optB88-vdW//rev-vdW-DF2 gives the reaction AlH2(Cp)* → AlH2* + (Cp)* on Al-terminated NiAl(100) (remark: this method puts whole depositions too far uphill; an adsorbate's ring lies on the surface, and has nearly left its metal) an energy of reaction with all species adsorbed separately of -0.42 eV.

transition-state theory on HSE06//r2SCAN+rVV10 with r2SCAN+rVV10's prefactor gives a single adatom of Cr on a one-layer-thick MoTe<sub>2</sub> sheet (remark: the same calculation in r2SCAN+rVV10 missed its lab check on barriers) a surface-diffusion hop rate per path, lowest-barrier direction, 25 °C of 4.2e+09 s⁻¹, a surface-diffusion hop rate per path, lowest-barrier direction, 100 °C of 1.7e+10 s⁻¹, a surface-diffusion hop rate per path, lowest-barrier direction, 250 °C of 8.5e+10 s⁻¹ and a surface-diffusion hop rate per path, lowest-barrier direction, 400 °C of 2.1e+11 s⁻¹.

r2SCAN ΔSCF on r2SCAN+rVV10 geometries predicts that a Cl atom (bonded to N of the surface) of reacted Cl2 (split into Cl (on Hf) and Cl (on N)) on aminated monoclinic HfO<sub>2</sub>(001) (bridging NH<sub>2</sub>: 3.8 nm⁻², bridging OH: 3.8 nm⁻²) (adsorbed at an areal density of 0.95/nm²) (remark: not checked against measurements; the surface is metastable, as it has a lower form; other products may be lower; less sure, as electrons probably drifted into a level that the hole pulls down) has a Cl 2p3/2 binding energy shift relative to Cl bonded to Cl in gas-phase Cl<sub>2</sub> of -3.53 eV and a final-state effect on the chlorine 2p3/2 core-level shift from chlorine bonded to another Cl atom in an isolated Cl<sub>2</sub> molecule of -1.81 eV.

hybrid DFT (HSE06) predicts that interstitial O near the interface of amorphous HfO2 on amorphous Al2O3 (1.5 Å into the amorphous Al2O3 from interface 1, bonded to 2 O at charge +2, bonded to 2 Al + 1 Hf at charge -2) (remark: one site in one model; not converged with the cell's size; this method missed its lab check) has an ε(0/-2) − E<sub>VBM</sub>, a-HfO<sub>2</sub> of 2.01 eV, a (0/-2) charge transition level below the CBM of amorphous HfO<sub>2</sub> of 3.55 eV, an ε(0/-2) − E<sub>VBM</sub>, a-Al<sub>2</sub>O<sub>3</sub> of 2.10 eV and a (0/-2) charge transition level below the CBM of amorphous Al<sub>2</sub>O<sub>3</sub> of 3.34 eV.

HSE06 + transition-state theory with r2SCAN prefactors predicts that interstitial H in amorphous In-Ge oxide (In:Ge = 5:1) (mean over sites) (remark: a learned potential made the glass; not checked against measurements; only 5 of 18 sites gave a value; in r2SCAN it would probably ionise first at some sites) has a log10(rate/s⁻¹) at T = 100 °C, hydroxyl formation from H bound to metal, lowest-barrier hop, defect charge -1 of 4.9, a log10(rate/s⁻¹) at T = 250 °C, hydroxyl formation from H bound to metal, lowest-barrier hop, defect charge -1 of 7.1 and a log10(rate/s⁻¹) at T = 400 °C, hydroxyl formation from H bound to metal, lowest-barrier hop, defect charge -1 of 8.3.

DFT (r2SCAN) gives NbN (space group Fm-3m) (pulled along [111] under a steady isostatic pressure of 8 GPa, otherwise free to deform, stress and strain zeroed after pressurization) (remark: in r2SCAN the structure is unstable, or nearly so, even before it's strained) a true stress at 1% elongation of 1.86 GPa, a true stress at 2.5% elongation of 4.88 GPa, a true stress at 5% elongation of 10.5 GPa, a true stress at 7.5% elongation of 15.2 GPa, a true stress at 10% elongation of 18.9 GPa and a true stress at 10.6% elongation of 19.2 GPa.

HSE06-D3//r2SCAN+rVV10 gives Hf(NMe2)4 adsorbed on AlN(10-10), with one OH on each top Al and one H on each top N (coverage 1.08 × 10¹⁴ cm⁻², molecular state) (remark: not checked against measurements; the surface is metastable, as it has a lower form; at best metastable, as a reacted form is lower in r2SCAN+rVV10) a binding energy to the surface (negative if bound) of -1.40 eV.

r2SCAN+rVV10 on rev-vdW-DF2 geometries gives an ordered monolayer of the alcohol C12H26O (R-OH → RO* + H*, R = dodecyl, H* on a surface anion) on clean monoclinic ZrO<sub>2</sub>(001) (coverage 2.48 molecules nm⁻², 2 per surface cell) (remark: this kind of calculation missed its lab check; such changes were mostly too negative; the surface may rebuild to a lower form; includes a rearrangement of the surface) a work function change upon coating (vacuum level shift, no band bending) of -0.80 eV.